Task: estimate the r2SCAN (our DFT code, on a learned potential's structure, transmission mesh ang: 130) result for a (10-14) grain boundary in Ru, second form.
Answer: area-specific resistance 0.514 fΩ m²

Q: What does r2SCAN (CP2K, on a learned potential's structure, mesh ang: 28, transmission mesh ang: 130) give for a Σ5(210) copper grain boundary with oxygen occupying interstitial position 1?
A: The area-specific resistance is 1.249 fΩ m².

Task: estimate the r2SCAN (CP2K, on a learned potential's structure, mesh ang: 44, transmission mesh ang: 220) result for a Σ11(113) boundary in Cu with one C interstitial (site 1) per 3-fold supercell.
Answer: area-specific resistance 0.444 fΩ m²

Q: What does r2SCAN (our DFT code, on a learned potential's structure) give for Mo Σ5(310) GB + O_i (site 1) + C_i (site 3) + C_Mo (tight site)?
A: The area-specific resistance is 2.376 fΩ m².